Computed values

When the (110) surface of Ti3Ni5 (space group P4/mmm) (10.8 Å film) is calculated with DFT-r2SCAN, the E_surf is 2.0 J m-2. When a (110)-oriented surface of Hg2CdSe2Te (space group Cmc21) (film thickness 6.6 Å) is calculated with sX-LDA (remark: doubtful: it includes the strain energy of another functional's geometry), the E_surf is 0.3 J m-2. When the (10-11) surface of Mg2ScPd2 (space group P-3m1) (12.7 Å film) is calculated with BLYP (remark: doubtful: it includes the strain energy of another functional's geometry), the E_surf is 0.7 J m-2. We ran MACE-MPA-0 (machine-learned potential) on the Ga(Ni) defect in Ti2Ni intermetallic (space group Fd-3m) (1 out of 8) and found that its substitution energy E_sub is -0.1 eV. When Fe4CoPdNi2 intermetallic (space group I4mm) is calculated with DFT-r2SCAN, the bulk modulus K is 181 GPa. When the (100) surface of W2Co3Pt4 (space group C2/m) (12.1 Å film) is calculated with DFT-HSE06 (remark: doubtful: it includes the strain energy of another functional's geometry), the E_surf is 2.8 J m-2. When the neutral V(Ag) defect (site 3 of 3) in Pd3Ag2Al intermetallic (space group C2/m) (36-atom cell, μi = μi(pure element)) is calculated with DFT-PBEsol, the defect formation enthalpy ΔHf is 1.5 eV. We ran DFT-HSE06 on the neutral Al(i) defect in AlGa6P3As4 (space group Cm) (42-atom cell, μi = μi(pure element)) (remark: doubtful: it includes the strain energy of another functional's geometry) and found that its defect formation enthalpy ΔHf is 3.5 eV. We ran SevenNet-l3i5+D3(BJ) (machine-learned potential) on the (10-11) surface of Ca3N2 (space group P-3m1) (14.8 Å film) and found that its E_surf is 0.9 J m-2. We ran DFT-HSE06 on a (111)-oriented surface of zirconium indium nitride (Zr6In2N) (space group Fm-3m) (film thickness 15.4 Å) and found that its E_vac − EF is 4.1 eV. When ordered Ta0.25Nb0.75As0.5P0.5 (space group C2) is calculated with rev-vdW-DF2, the N(E) within ~0.4 eV of EF is 0.262 states/eV per atom. We ran DFT-HSE06 on the neutral Cu(La) defect in CaLa2Cu2Al7 intermetallic (space group C2/m) (36 atoms per supercell) and found that its N(E) within ~0.4 eV of EF is 0.335 states/eV per atom.